DFT results

According to vdW-DF2, ZrCl4 adsorbed on bare TiC(100) (coverage 0.82 per nm², intact) has a shortest bond from adsorbate Zr to surface C of 2.14 Å.